Computed values

Within r2SCAN+U shifted to the HSE06 gap, LaMo2F11 (space group Ibam) is found to have a refractive index na at 589 nm of 1.65, a b-axis refractive index at 589 nm of 1.66 and a refractive index along the c axis at 589 nm of 1.64. monoclinic Ba2ZnSbP (space group P2_1/m) was studied in r2SCAN+rVV10 shifted to the HSE06 gap, where its principal refractive index at 589 nm (38° from a) equals 3.38, its refractive index at 589 nm at 21° to the c axis equals 3.44 and its b-axis refractive index at 589 nm equals 4.25. Within r2SCAN shifted to the HSE06 gap, trigonal PbCdF6 (space group P-31c) is found to have an ordinary refractive index at 589 nm of 1.59 and a refractive index along the c axis at 589 nm of 1.61. K4BaGe3O9 (space group C2) was studied in r2SCAN shifted to the HSE06 gap, where its refractive index at 589 nm at 18° to the c axis equals 1.66, its principal refractive index at 589 nm (18° from a) equals 1.67 and its b-axis refractive index at 589 nm equals 1.67. rhombohedral RbPaN2 (space group R-3m) was studied in r2SCAN shifted to the HSE06 gap + SOC, where its ordinary refractive index at 589 nm equals 2.62 and its refractive index along the c axis at 589 nm equals 2.23. Within r2SCAN shifted to the HSE06 gap + SOC, tetragonal TlMgBr2Cl (space group P4/mmm) is found to have an ordinary refractive index at 589 nm of 2.06 and a refractive index along the c axis at 589 nm of 2.08. Within r2SCAN shifted to the HSE06 gap, CsRuIO6 (space group P312) is found to have an ordinary refractive index at 589 nm of 3.10 and a refractive index along the c axis at 589 nm of 1.88. Within r2SCAN+U shifted to the HSE06 gap, monoclinic RbCeScCl6 (space group C2/c) is found to have a b-axis refractive index at 589 nm of 1.43, a refractive index at 589 nm at 21° to the c axis of 1.65 and a principal refractive index at 589 nm (22° from a) of 1.68.